Computed values

Crystal, Symmetry, Functional, Mean atomic volume [A^3/atom]
K2CdSnS4, C2, r²SCAN+D3(BJ), 27.7